* orthorhombic Mg₂Ca₂SiGe [No. 74]: SevenNet-0 (machine-learned potential) transverse elastic wave velocity in the polycrystal 2.635 km/s, θD from elastic constants 306.9 K
* cubic BiZr₆Sb [No. 200], Cd_Bi defect, 1 in 4: r²SCAN+SOC energy of substitution 0.59 eV
* tetragonal AlCo₂U₂(100) slab [No. 127], 10.5 Å film: PBEsol ⟨dNN⟩ 2.539 Å, geometric slab thickness excluding atomic radii 9.219 Å, closest atom–atom distance 2.471 Å
* tetragonal Sn₃Y₄La₂O₂ [No. 139]: HISS electronic DOS in a window of about ±0.4 eV centered on the Fermi energy 0.448 states/eV per atom
* TaNb2Si2 [P4/mbm], (100) surface, 13.4 Å film: r²SCAN+SOC (remark: doubtful: it includes the strain energy of another functional's geometry) surface energy per unit area 2.59 J/m2
* monoclinic GaCo₃Fe₂ [No. 12]: MACE-MPA-0 (machine-learned potential) (remark: doubtful: the cell and its end members may not have kept one structure) enthalpy of mixing ΔH_mix from the C2/m end members Co₅Ga and Fe₅Ga -20.99 meV per atom
* cubic BiHgBaRb [No. 216], neutral Hg_Ba defect, 32-atom cell: HSE06 (remark: doubtful) theoretical largest gap near EF 0.558 eV
* orthorhombic Al₃CoRu₂ [No. 69]: HSE06 (remark: doubtful) electronic DOS in a window of about ±0.4 eV centered on the Fermi energy 0.309 states/eV per atom